Task: estimate the one-shot HSE06 on r2SCAN+rVV10 orbitals and geometries result for a free-standing rock-salt (Fm-3m) AlN(100) slab with 8 cation layers (double-sided adsorption, 3 H$_2$O per side per (2×2) cell of 32 Å²) (remark: not checked against measurements; it may have no barrier to the lower form; sensitive to the arrangement of H; only metastable).
Answer: change in ionization potential relative to the bare film (from the bulk VBM, averaged over both surfaces) 0.27 eV

Task: estimate the B2GP-PLYP-D3(BJ)//ωB97X-D3(BJ) result for the gas-phase dissociative ionization e⁻ + La(OEt)3 → La(OEt)2⁺ + OEt + 2 e⁻ (remark: not checked against measurements; a structure keeps a stray imaginary mode).
Answer: thermodynamic threshold energy at 0 K 9.35 eV

Q: What does HSE06 give for interstitial O near the interface of amorphous SiO2 on amorphous InGaZnO4 (model 2) (0.4 Å into the amorphous SiO2 from interface 2, bonded to 2 O at charge +2, bonded to 1 Si + 2 Zn at charge -2, Fermi level at the VBM of amorphous InGaZnO4, against O2 molecules) (remark: one site in one model; the defect moves or rebonds away from this site; not converged with the cell's size; not checked against measurements)?
A: The defect formation energy in charge state -2 is 4.76 eV.

Q: What does r2SCAN+rVV10 on r2SCAN geometries give for a single interstitial Mg atom in a-SrTiO$_3$ (Fermi energy at midgap) (remark: not checked against measurements; a learned potential made the glass)?
A: The stable charge state q is 2 e.